A gallium atom occupying a zirconium lattice site (Ga$_{Zr}$) in monoclinic zirconium dioxide (P2$_{1}$/c) (charge 0, spin 1/2, about C1 symmetry, nucleus: Zr with 7 O at 2.03 to 2.28 Å, 2.28 Å from the atom with the most spin) was studied in PBEsol on HSE06 geometries (remark: a lower, rearranged state exists; the isotropic part lacks core polarization), where its ⁹¹Zr dipolar hyperfine term T (A∥ = a$_{iso}$ + 2T) equals 0.40 MHz.

A sulfur atom occupying an oxygen lattice site (S$_{O}$) in rutile tin dioxide (charge +1, spin 1/2, about C2v symmetry, nucleus: Sn with 5 O at 1.91 to 2.08 Å and 1 S at 2.36 Å, 2.36 Å from the atom with the most spin) was studied in DD-PBE0 on HSE06 geometries (remark: this charge is never the stable one), where its Voronoi spin population of the atom equals -0.005 electrons.

an extra Ti atom in amorphous Al3O3N (charge +3, mean over cells) was studied in r²SCAN (remark: a learned potential made the glass), where its Bader charge of Ti at the start of migration equals 1.90 e, its total magnetisation at the starting point of the migration path equals 1 Bohr magnetons, its nearest-neighbour distance of Ti in the initial state of migration equals 1.82 Å and its distortion energy of the amorphous matrix in the initial state of migration equals 6.33 eV.

Within HISS, an O-substituted N dangling bond with two Si back-bonds near the Si$_{3}$N$_{4}$/polar GaN interfaces (depth 2.5 Å in a-Si$_{3}$N$_{4}$ from interface 2 with the N face (000-1) of GaN) (remark: one site in one model; not checked against measurements) is found to have a passivation energy relative to molecular O$_{2}$ and N$_{2}$, E$_{F}$ at GaN mid-gap, negative when exothermic of -4.38 eV.

Within r²SCAN, an O atom (bonded to 2 Ga at 1.77 to 1.78 Å) in amorphous In-Ga oxide (In:Ga = 1:2) (defect-free, quenched sample 8) (remark: such values missed their lab check; a learned potential made the glass; the sign means little, as η is near 1) is found to have a ¹⁷O QCC (C_Q) of -5.05 MHz and an asymmetry parameter of the nuclear quadrupole interaction of 0.94.

Within PBEsol on HSE06 geometries, a substitutional gold atom adjacent to a substitutional bismuth atom (Au$_{Si}$–Bi$_{Si}$) in diamond cubic silicon (charge state +1, total spin 3/2, approximate point group C3v) (remark: the ground state is unsure; not a gapped ground state in this method) is found to have a net spin magnetization summed over all Au sites of 0.37 electrons, a net spin magnetization summed over all Bi sites of 0.15 electrons and a net spin magnetization summed over all Si sites of 2.48 electrons.

Within HSE06, a niobium atom occupying a hafnium lattice site adjacent to an yttrium atom occupying a hafnium lattice site (Nb$_{Hf}$–Y$_{Hf}$) in monoclinic hafnia (P2$_{1}$/c) (charge +1, spin 1/2, about C1 symmetry, nucleus: O with 3 Hf at 2.06 to 2.17 Å, 2.62 Å from the atom with the most spin) is found to have a ¹⁷O A-tensor eigenvalue of smallest magnitude of -0.12 MHz, a ¹⁷O principal hyperfine coupling constant (middle by magnitude) of -0.24 MHz, a ¹⁷O HFC principal value A$_{ii}$ (greatest in magnitude) of -45.8 MHz and a core spin-polarisation contribution to A$_{iso}$(¹⁷O) of 12.9 MHz.

Within r²SCAN, a Ga atom (bonded to 4 O; 3.16 Å from the defect) at an O vacancy (charge 0; the missing O was bonded to 2 Ga; nearest metals Ga at 1.7 Å, Ga at 1.7 Å, Zn at 2.7 Å, Ga at 2.9 Å and Zn at 3.1 Å) in amorphous multicomponent oxide with In, Ga and Zn cations in a mole ratio of 1:4:1 (remark: not checked against measurements; a learned potential made the glass; with the core hole its sign may differ) is found to have a Ga 1s BE shift (initial state only) vs. mean Ga BE of the defect-free film of 0.59 eV and a ΔE$_{B}$(Ga 1s, initial state) with respect to the same site in the defect-free cell of -0.10 eV.

Within rev-vdW-DF2, an ordered monolayer of the sulfonic acid C6H6O3S (R-SO3H → RSO3* + H*, R = phenyl, H* on a surface anion) on clean h-La$_{2}$O$_{3}$(0001) surface (Γ = 4.99 molecules nm⁻², 2/cell) (remark: not checked against measurements; includes a rearrangement of the surface) is found to have an energy of reaction per attached molecule starting from the unfunctionalised substrate and the gas (negative if downhill) of -2.35 eV and an areal reaction energy ΔE/A (uncoated surface and gas as reference, ΔE < 0 favorable) of -11.7 eV/nm².

A Cl atom (in ClHOSb; bonded to Sb) of the adsorbed product of the step O-SbCl2* + H2O → O-SbCl(OH)* + HCl (earlier: SbCl3 binds at O-H and loses Cl as HCl) on α-cristobalite SiO$_{2}$(101) with 4.9 Q³ silanols/nm² (at a coverage of 0.61/nm²) was studied in r2SCAN+rVV10 (remark: the product may have lower forms), where its length of the Cl–Sb bond equals 2.35 Å and its height above the topmost non-hydrogen atom of the adsorbate-free surface equals 2.5 Å.

Within r²SCAN, BP:Ge (F-43m, [Ge] = 2.7×10²¹ cm⁻³, 6.25% of the B sublattice) (non-SOC calculation, ordered array of neutral impurities, host at its undoped r2SCAN lattice constants) (remark: not checked against measurements) is found to have an E$_{F}$ − E$_{C}$ (undoped host with the same number of electrons in jellium) of 0.469 eV.

A surface W atom (bonded to H and 10 W, and to Si of the adsorbate; 0.1 Å above the adsorbate-free surface's top heavy atom; one of 3 alike) beside reacted SiH2 (split into Si (on W) and 2 × H (on W)) on adsorbate-free W(110) (at a coverage of 0.88/nm²) was studied in PBEsol ΔSCF on r2SCAN+rVV10 geometries (remark: its lab check passed, but had no case like this; other products may be lower), where its W 4f7/2 core-level binding energy relative to E$_{F}$ (calibrated against one experimental peak) equals 31.29 eV and its W 4f7/2 core-level shift with respect to the substrate line equals -0.10 eV.

Within r2SCAN+rVV10, the reaction Zn-O + H2 → Zn-H + H-O of one molecule with one Zn-O bond in InGaZnO$_{4}$ (amorphous) (at one 2.05 Å bond picked for a low transition state, with the attacked Zn bonded to 4 O, and the leaving O to 2 Ga and 2 Zn at angles of 99°, 113° and 126° to the bond, at the transition state) (remark: a learned potential made the glass; other bonds change too; reducing the cations instead may be far more favourable) is found to have an imaginary frequency (rest of the glass fixed) of 688 cm-1, a Zn–O distance (attacked atom to leaving atom) of 2.83 Å, an interatomic distance from the attacked Zn center to the attacking H of the reacting molecule of 1.73 Å, a distance between the molecule's attacking and transferred hydrogen atoms of 0.95 Å and a distance of the transferred hydrogen atom from the leaving oxygen atom of 1.32 Å.

A platinum atom occupying an aluminum lattice site (Pt$_{Al}$) in wurtzite aluminum nitride (P6$_{3}$mc) (N↑ − N↓ equivalent to 1 μB at q = +2 and 2 μB at q = +1) was studied in r2SCAN + one-dimensional multiphonon theory with HSE06 coupling (remark: other routes probably dominate; such values missed their lab check badly, and real capture can be far faster), where its σ$_{p}$ (direct multiphonon, 300 K, q = +1) equals 5.1e-22 cm².

Within PBEsol ΔSCF on HSE06 geometries, a Hf atom (bonded to 5 O at 1.92 to 2.18 Å; 3.6 Å from the defect's centre; 1.2 Å into the monoclinic HfO2 from the interface) at an O vacancy (charge +2; 3.4 Å into the monoclinic HfO2 from the interface) in a stack of monoclinic HfO$_{2}$(001) slab supported on non-crystalline SiO$_{2}$ (remark: atoms' shifts narrowly missed their lab check; one small model of the interface; atoms move off their sites; the defect has rebonded away from its first site; the frozen core made Hf's shifts 21% too large in test molecules) is found to have a Hf 4f CLS vs. the average BE in the defect-free m-HfO$_{2}$ interior of 1.03 eV, a Hf 4f binding-energy shift excluding final-state screening, referenced to the average inside monoclinic HfO$_{2}$ without the defect of 0.89 eV and a core-hole screening contribution to the Hf 4f binding energy shift, referenced to the average over interior sites of defect-free m-HfO$_{2}$ of 0.14 eV.

Within LAK on r2SCAN geometries, an O atom (bonded to 1 In and 3 Zn; to 1 In and 2 Zn without the defect; 2.95 Å from the defect) at an O vacancy holding two H (charge 0; as two H on metals; the missing O was bonded to 4 Zn; nearest metals Zn at 1.9 Å, Zn at 1.9 Å, Zn at 2.3 Å, Zn at 2.4 Å and Zn at 3.1 Å) in amorphous In-Zn mixed oxide with a molar In-to-Zn ratio of 1:5 (remark: such values missed their lab check; a learned potential made the glass) is found to have a ¹⁷O QCC (C_Q) of 3.70 MHz.

the surface reaction SiH$_{4}$* → SiH$_{3}$* + H* on silicon-terminated CoSi$_{2}$(111) precovered with 6.3 CH$_{2}$CHCH$_{2}$/nm² (1.12 nm² of surface per periodic cell) was studied in rev-vdW-DF2 (remark: this method missed its lab check on clean surfaces' barriers; the surface itself rearranges; the layer rearranges into a higher form than its reference, and a lower one may exist; the barrier may be too high, as the path starts above the reactants' lowest state; the search may have missed a lower arrangement of the layer; the barrier may be too low, as DFT didn't follow the whole path), where its reverse reaction barrier with respect to separately adsorbed products equals 1.93 eV.

the reaction Mo(N(CH3)2)4* → Mo(N(CH3)2)3* + N(CH3)2* on Mo(110) precovered with 5.7 CH3 per nm² (1.75 nm² of surface per periodic cell) was studied in rev-vdW-DF2, where its length of the breaking Mo-N bond in the transition state equals 2.49 Å, its ν‡ (magnitude of the imaginary frequency, fixed slab) equals 166 cm-1, its net adsorbate charge at the transition state from Bader analysis equals -0.94 e and its ΔZPE‡ (forward) equals -0.01 eV.

Within RPBE//r2SCAN+rVV10, the reaction Al* + 3 F* + Hdmae(g) → Al vacancy + AlF2(dmae)(g) + HF(g) (dmae = 2-dimethylaminoethoxide) at a top Al atom (originally bonded to 6 F) on α-AlF$_{3}$(01-12), six-coordinated site (simulation cell with a 1.92 nm² cross-section parallel to the surface) (remark: r2SCAN+rVV10 missed its lab check on which materials etch) is found to have an overall reaction energy per atom removed of 2.80 eV.

Within DD-PBE0 on HSE06 geometries, an antimony atom occupying a gallium lattice site (Sb$_{Ga}$) in zinc-blende gallium phosphide (F-43m) (charge -1, spin 1/2, about C3v symmetry, nucleus: P with 3 Ga at 2.32 to 2.35 Å and 1 Sb at 2.59 Å, 2.59 Å from the atom with the most spin, mean of 3 alike) (remark: the isotropic part lacks core polarization) is found to have an isotropic hfcc a(³¹P) of 4.26 MHz and a b(³¹P) (A∥ = a + 2b) of 17.5 MHz.

CH$_{3}$CH$_{2}$OH(ads) → CH$_{3}$CHOH(ads) + H(ads) on Ru(0001) at a CH$_{2}$CHCH$_{2}$ precoverage of 2.9 nm⁻² (1.02 nm² of surface per periodic cell) was studied in harmonic transition-state theory on optB88-vdW//rev-vdW-DF2 (remark: the same calculation in rev-vdW-DF2 missed its lab check on clean surfaces' barriers), where its log10 k$_{fwd}$ (s⁻¹) at 200 °C equals 3.3, its log10 k$_{fwd}$ (s⁻¹) at 300 °C equals 4.9, its log10 k$_{fwd}$ (s⁻¹) at 400 °C equals 5.9 and its log10(k$_{rev}$/s⁻¹) at 300 °C, per site at unit coverages equals 4.6.

the second intermediate in the aqueous cleavage of the Si-O bond of Si(NH2)(OH)2-OSiH3 (a cluster model of silicon oxynitride) by HO2⁻ (keeping its O-O bond) (3 further explicit waters, etchant at 1 mol/L, associative path; at this point: adduct) was studied in ωB97M-V/SMD//B3LYP-D4, where its Wiberg bond index (WBI) for the Si-O bond to the departing group equals 0.64, its IAO charge on the central Si atom equals 1.85 e and its IAO charge on the leaving O equals -1.03 e.

Within r2SCAN+rVV10, the band of the antisymmetric N-C stretch of CH3 bonded to N (one mode per cell) at the reacting site after the step SiMe3(NMe2) → SiMe3* + NMe2* on bare InP(110) surface with no adsorbates (cell covering 1.5 square nanometres) (remark: the product may have lower forms) is found to have a harmonic wavenumber of 1190 cm-1 and a vibrational wavenumber in the harmonic approximation with hydrogen exchanged for deuterium of 1183 cm-1.

The reaction NH2* + H2S → SH* + NH3 (surface group's replacement) on GaN(10-10) with NH$_{2}$ on every surface Ga and H on every surface N, one per atom (cell cross-section 0.99 nm² parallel to the surface) was studied in ωB97M-V//r2SCAN+rVV10 (remark: not checked against measurements; a higher saddle may lie on the way; the saddle covers only a later part of the step; the saddle covers only part of the step), where its reverse barrier from the adsorbed products equals 1.26 eV.